DFT results

PBEsol run on SnGe₂Te₃ (P3̄m1), +1% biaxial strain in the (0001) plane finished: a = 4.294 angstrom, c-axis lattice parameter = 10.36 angstrom, ρ = 6.492 g/cm³, average distance from each atom to its closest neighbor = 2.997 angstrom, shortest bond length from Sn to its first coordination sphere = 3.122 angstrom, largest Sn–ligand distance in the first coordination shell = 3.122 angstrom
PBEsol run on RuIrCo (P3m1), -2.25% biaxial strain in the (0001) plane finished: a = 2.584 angstrom, c-axis lattice parameter = 6.390 angstrom, ρ = 15.83 g/cm³, average distance from each atom to its closest neighbor = 2.548 angstrom, shortest bond length from Ir to its first coordination sphere = 2.584 angstrom, largest Ir–ligand distance in the first coordination shell = 2.684 angstrom
PBEsol run on Ni₄AuCuSn₂ (R3̄m) finished: a = 4.236 angstrom, c-axis lattice parameter = 20.91 angstrom, ρ = 11.23 g/cm³, average distance from each atom to its closest neighbor = 2.535 angstrom, shortest bond length from Cu to its first coordination sphere = 2.505 angstrom, largest Cu–ligand distance in the first coordination shell = 2.578 angstrom
PBEsol run on Al₂B₂N₃P (Cm) finished: a = 13.03 angstrom, length of lattice vector b = 2.692 angstrom, c-axis lattice parameter = 5.028 angstrom, ρ = 2.875 g/cm³, average distance from each atom to its closest neighbor = 1.614 angstrom, angle β between the conventional lattice vectors a and c = 103.3 deg
PBE run on Ti2Cd (I4/mmm) finished: a = 2.865 angstrom, c-axis lattice parameter = 13.49 angstrom, ρ = 6.244 g/cm³, average distance from each atom to its closest neighbor = 2.831 angstrom [lab value: a = 2.865, c = 13.42 Å (MoSi2 type)]
PBE run on SrCo9Sn2 (P4/mbm) finished: a = 8.265 angstrom, c-axis lattice parameter = 4.971 angstrom
r2SCAN run on kesterite Cu2ZnSnSe4 (I-4) finished: a = 5.700 angstrom, c-axis lattice parameter = 11.39 angstrom, ρ = 5.630 g/cm³, average distance from each atom to its closest neighbor = 2.441 angstrom, shortest bond length from Sn to its first coordination sphere = 2.584 angstrom, largest Sn–ligand distance in the first coordination shell = 2.584 angstrom [lab value: a = 5.688, c = 11.338 Å (XRD), density 5.68 g/cm³ (tetragonal)]
r2SCAN run on Li₆SbBi (R3̄m) finished: a = 4.671 angstrom, c-axis lattice parameter = 22.88 angstrom, ρ = 4.290 g/cm³, largest Li–ligand distance in the first coordination shell = 2.901 angstrom